Computed values

Q: What does HSE06 give for a (100) slab of RbO4Br (space group Pnma, no. 62) (4.7 Å film)?
A: The γ_surf is 0.11 J/m^2.

Task: estimate the HSEsol result for a (110) slab of NiAlGe (space group F-43m, no. 216) (5.9 Å film) (remark: doubtful: it includes the strain energy of another functional's geometry).
Answer: γ_surf 1.68 J/m^2

Q: What does r²SCAN give for a (311) slab of cubic Mg2Si (5.7 Å film)?
A: The γ_surf is 1.32 J/m^2.

Task: estimate the MS-PBEl result for a (010) slab of Y2Ni3B6 (space group Cmmm, no. 65) (8.6 Å film) (remark: doubtful: it includes the strain energy of another functional's geometry).
Answer: γ_surf 2.94 J/m^2